r²SCAN molecular dynamics predicts that one impact of a neutral 25 eV Cl atom on pristine Ru(0001) (θ = 0° from the surface normal, impact parameter b = 0.77 Å (Ru, top layer) and 1.30 Å (Ru, depth 2.0 Å), T_slab = 0 K, depth = 0 at the topmost host atom, negative above) (remark: one trajectory, not a mean) has a kinetic energy of the slab (at 114.4 fs) of 3.61 eV and a kinetic energy of the slab (at 156.4 fs) of 5.89 eV.
r²SCAN molecular dynamics gives one impact of a neutral 25 eV Cl atom on bare Si(100)-p(2×2) surface with asymmetric dimers (θ = 0° from the surface normal, impact parameter b = 1.79 Å (Si, top layer) and 0.84 Å (Si, depth 1.4 Å), T_slab = 0 K, depth = 0 at the topmost host atom, negative above) (remark: one trajectory, not a mean) a kinetic energy of the slab (at 0.8 fs) of 0.00 eV, a kinetic energy of the slab (at 6.1 fs) of 0.00 eV, a kinetic energy of the slab (at 11.3 fs) of 0.02 eV, a kinetic energy of the slab (at 16.5 fs) of 0.06 eV, a kinetic energy of the slab (at 21.6 fs) of 0.10 eV and a kinetic energy of the slab (at 27.2 fs) of 1.03 eV.